Formula, Symmetry, Functional, Shortest distance from Se to its first shell of neighbours [Å], Longest distance from Se to its first shell of neighbours [Å]
Pb2Cd2SSe3, Pm, HSE06 hybrid DFT, 2.823, 3.067
Pb₆SSe₅, #12, HSE06 hybrid DFT, 3.062, 3.127